rock-salt LiCl, +1% biaxial strain in the (111) plane / DFT (LDA) / ΔE vs. the undeformed cell 0.825 meV/atom / average in-plane stress (tensile positive) 0.847 GPa
monoclinic Mo3 Nb1 Te8 (#6) / r2SCAN+rVV10 (remark: doubtful: it includes the strain energy of another functional's geometry) / formation energy -0.33 eV per atom
CSi3 (C2) / DFT-PBE / mean bond length between the C site and its 4 nearest neighbours 1.830 Å
tetragonal Fe1 Ni1 Pt1 (#107) / EAM (force field) / lowest zone-center optical phonon frequency (negative if imaginary) 169.7 1/cm
Nb3WO8 (C2/m) / DFT-r2SCAN / formation energy -2.55 eV per atom
cubic Ge3 Si5 (#215), at 1.5 GPa / DFT-PBEsol / lowest zone-center optical phonon frequency (negative if imaginary) 86.54 1/cm
trigonal Mo4 S3 Se5 (#156), +1.6% biaxial strain in the (0001) plane, other dimensions held / GFN1-xTB (tight binding) (remark: doubtful: it relaxed to a cell whose proportions differ from the given one's by over 8%) / ΔE vs. the undeformed cell 5.043 meV/atom / average in-plane stress (tensile positive) 2.533 GPa
Ti2SnSiO8 (Pmmm), at 16 GPa / DFT-r2SCAN / effective mass of electrons 0.98 mₑ